r2SCAN with HSE06 band edges gives an O-for-P substitution (OP) in ZnP4 (P4_12_12) (Wyckoff 8b, (x, y, z) = (0.01, 0.9, 0.13)) (remark: further charges may be stable) a trap level Et − Ev (+1/-1) of 0.80 eV and a trap depth Ec − Et (+1/-1) of 0.75 eV.